Computed values

BEEF-vdW gives tetragonal Mn2CoPd9 (space group P4/mmm, No. 123) a net magnetic moment μ of 1.06 Bohr magnetons per atom.
DFT-PBEsol gives δ-MoN (space group P63mc) (at 10 GPa) an electronic DOS in a window of about ±0.4 eV centered on the Fermi energy of 0.404 states/eV per atom.
MACE-MPA-0 (machine-learned potential) predicts that orthorhombic PtAg3Cu4 (space group Pmm2, No. 25) (+1.5% biaxial strain in the (100) plane) has an average volume per atom of 14.9 Å3/atom.
hybrid DFT (HSE06) predicts that monoclinic Cs2H2Te (space group C2/c, No. 15) (+2% biaxial strain in the (010) plane) has a calculated Eg of 3.46 eV.
DFT (r2SCAN) gives tetragonal WRu3CoSi5 (space group P4mm, No. 99) an electronic DOS in a window of about ±0.2 eV centered on the Fermi energy of 0.455 states/eV per atom.
DFT-PBEsol gives Fe7Al (space group I4/mmm) (+1.2% biaxial strain in the (001) plane) an average volume per atom of 11.2 Å3/atom.
DFT (LDA) gives hexagonal NbWIr6 (space group P-6m2, No. 187) (remark: doubtful: it includes the strain energy of another functional's geometry) a ΔHf of -0.49 eV atom⁻¹.
DFT (r2SCAN) gives rhombohedral Cu3In2Sn3 (space group R-3m, No. 166) a ΔHf of 0.28 eV atom⁻¹.